Calculated properties

Q: What does ωB97M-V/SMD//B3LYP-D4 with no outer waters and a literature proton hydration energy give for the ionization of [As(C6H4O2)(OH)] in water to its conjugate base [AsO(C6H4O2)]⁻ and H⁺ (ligand, in any protonation state: catecholate) (remark: this method missed its lab check; the method's mean absolute error on like measurements is 4.1 log units)?
A: The negative base-10 logarithm of the acid dissociation constant at 25 °C is 10.3 and the standard reaction free energy ΔG° at 25 °C is 58.6 kJ mol⁻¹.

Task: estimate the PBE0-D3(BJ)/SMD//B3LYP-D4 result for hydrolysis of the Si–N bond in the SiCN cluster model SiF3-NHCH3 by H2O in aqueous solution (associative reaction in pure water with 3 more waters included explicitly) (remark: this method missed its lab check; the change with temperature is unreliable; ωB97M-V's Si-N barriers are far below those from measured etch rates).
Answer: log10 of the Eyring rate constant per bond (s⁻¹) in pure water at 80 °C 5.5 and log10 of the Eyring rate constant per bond (s⁻¹) in pure water at 160 °C 7.0

Task: estimate the DFT-r2SCAN result for a freestanding 2.32-nm-thick (0001)-oriented thin film of vanadium disilicide (P6_222) (decomposed using atomic-sphere projections, conduction along [11-20] at 300 K, film of 11 atomic planes) (remark: magnetic here, unlike the bulk, perhaps spuriously).
Answer: layer-resolved ballistic conductance fraction (layer 7 from the top, mixed V–Si plane) 9.6 %, layer-resolved ballistic conductance fraction (layer 8 from the top, mixed V–Si plane) 11.0 %, layer-resolved ballistic conductance fraction (layer 9 from the top, mixed V–Si plane) 10.2 %, layer-resolved ballistic conductance fraction (layer 10 from the top, mixed V–Si plane) 6.9 % and layer-resolved ballistic conductance fraction (layer 11 from the top, mixed V–Si plane) 7.2 %

Q: What does PBE0-D3(BJ)/SMD//B3LYP-D4 give for H2O2 cleavage of the Si–N bond in SiF3–N(SiH3)2 (Si3N4 cluster model) in aqueous solution, without O–O bond scission (3 extra explicit H2O, [etchant] = 1 M, associative pathway) (remark: this method missed its lab check)?
A: The free energy of the pre-reaction complex with respect to the isolated reactants at 25 °C is 33.4 kJ mol⁻¹, the free energy of the Si–O bond-forming transition state TS1 relative to the isolated reactants at 25 °C is 47.4 kJ mol⁻¹, the relative free energy ΔG of the adduct IM1 at 25 °C (separated reactants taken as zero) is 19.8 kJ mol⁻¹, the Gibbs energy ΔG of transition state 2 (transfer of hydrogen) relative to the infinitely separated reactants at 25 °C is 54.9 kJ mol⁻¹, the Gibbs free energy of the second intermediate (adduct) relative to the separated reactants at 25 °C is 16.3 kJ mol⁻¹ and the ΔG(separated reactants → H-transfer TS3) at 25 °C is 37.3 kJ mol⁻¹.

Q: What does r2SCAN+rVV10 give for an unsupported 6-cation-layer HfO2 (-111) slab cleaved from the monoclinic P21/c phase (p(2×1), clean surfaces, 2 substitutional Y at Hf sites with 1 O vacancy per 87 Å² cell, dopants in the surface cation layer) (remark: not checked against measurements)?
A: The dopant solution energy (bixbyite Y2O3 consumed, monoclinic HfO2 formed) is -0.483 eV per Y and the ΔE_vac(doped) − ΔE_vac(undoped) with ΔE_vac taken as dopant-side face minus far face is -0.54 eV.

Q: What does HISS give for a dangling bond of O3≡Si• type near the SiO2/Si0.75Ge0.25(110) interface (Si0.75Ge0.25 strained to Si) (4.3 Å into the amorphous SiO2 from interface 2, total charge 0, reaction: Si• + H2S → Si-SH + H) (remark: one path at one site in one model; the bonds that change differ from those named; only one step of a longer route, starting from an intermediate; not checked against measurements)?
A: The reverse barrier is 0.60 eV.

Q: What does CCSD(T)//ωB97X-D3(BJ) give for the gas-phase ion-pair formation e⁻ + Ni(CO)(PMe3) → Ni(PMe3)⁻ (as loosely held pieces) + CO⁺ + e⁻ (remark: not checked against measurements; some of this molecule's thresholds have a large triples correction)?
A: The 0 K thermochemical threshold energy is 16.55 eV.

Q: What does TASK give for V_As near the In0.5Al0.5As/In0.5Ga0.5As(001) interface, with the In0.5Al0.5As pseudomorphic (8.1 Å from interface 2 on the In0.5Al0.5As side, at a site with 2 Al and 2 In nearest neighbours) (remark: one site in one model; a metastable level in HSE06; the same calculation in HSE06 missed its lab check)?
A: The (+1/0) charge transition level above the VBM of In0.5Ga0.5As is 0.79 eV and the (0/-1) charge transition level above the VBM of In0.5Ga0.5As is 0.54 eV.

Q: What does r2SCAN+rVV10 give for a CuInP2S6-type monolayer of CuGaP2S6 in its polar form (the polar form is taken with its dipole pointing up, doped by two symmetric gates, carriers at 300 K, atoms held fixed) (remark: not checked against measurements; rough if the carriers fill a light pocket)?
A: The Fermi level measured upward from the valence band edge for a 2D hole concentration of 10×10¹³ cm⁻² is -96 meV, the Fermi level measured upward from the valence band edge for a 2D hole concentration of 3×10¹³ cm⁻² is -17 meV, the Fermi level measured upward from the valence band edge for a 2D hole concentration of 1×10¹³ cm⁻² is 19 meV, the E_F − E_C at n = 1×10¹³ cm⁻² is 65 meV and the E_F − E_C at n = 3×10¹³ cm⁻² is 175 meV.

Task: estimate the harmonic transition-state theory on rev-vdW-DF2 result for Ti(C6H6)2* → Ti(C6H6)* + C6H6* on C54-TiSi2(111) (Si-terminated) with 8.8 Cl/nm² preadsorbed (cell cross-section 1.82 nm^2) (remark: this method missed its lab check on clean surfaces' barriers; the layer has a lower arrangement that the search missed; the barrier may be far too high, as the path may not begin at the reactant's lowest pose; the surface itself rearranges; the layer rearranges into a higher form than its reference, and a lower one may exist; may include a further rebuilding of the surface; any barrier to entering the layer is left out; DFT didn't follow the whole path; may be too fast, as any rise to the separated fragments isn't counted).
Answer: log10 of the reactive sticking coefficient at 300 °C, neglecting site blocking by the layer 0.0

Task: estimate the DFT-r2SCAN result for the (N_C–Ge_Si) defect complex in 4H-carborundum (4H polytype, charge +1, on the Si site with 4 C at 1.89 to 1.90 Å and the C site with 4 Si at 1.88 to 1.90 Å, atom: Ge with 3 C at 1.93 Å and 1 N at 2.03 Å, part of the defect).
Answer: ground-state Bader charge of Ge 1.57 e

Q: What does rev-vdW-DF2 give for an ordered monolayer of the thiol C11H22S (R-SH → RS* + ½ H2, R = undec-10-enyl) on bare Al(111) (4.84 molecules per nm², 1 per cell)?
A: The gauche defect count of the molecular tails is 0 per cell, the average number of bonds anchoring the adsorbate to the surface is 2 per molecule and the average length of the bonds between the molecule's sulfur and surface aluminum is 2.45 Å.